Computed values

Formula & Symmetry & Case & Method & Remark & m_e* [m_e] \\
\hline
IrKSe2 & R-3m & - & TASK & - & 0.45 \\
SnPt2O6 & C2/m & sheet, 2 layers & r²SCAN+D3(BJ)-ATM & doubtful & 1.08 \\
ZrTiS4 & P2/m & sheet, 2 layers & rev-vdW-DF2 & - & 0.45 \\
Cs2TeCl4Br2 & I4/mmm & - & r²SCAN+SOC & - & 0.77 \\
YAgZrS4 & Imma & - & vdW-DF & - & 0.35 \\
V2MgCl6 & C2/m & 2D form, N = 2 layers & rVV10 & not the ground state; doubtful & 1.11 \\
La3Cs3TeS5 & Cm & - & r2SCAN meta-GGA & doubtful & 0.61 \\
GaSe2 & P-1 & 2D form, N = 2 layers & HISS & - & 0.29 \\
Al3Ga2InP6 & R3 & - & r2SCAN meta-GGA & - & 0.31 \\
RbCsTe3 & Cmc2_1 & - & HSE06 hybrid DFT & - & 0.40 \\
GaAlCu2Br8 & C2 & - & GGA-PBEsol & - & 0.43 \\
InTe & R-3m & sheet, 1 layer & r²SCAN+D4+SOC & doubtful & 0.15 \\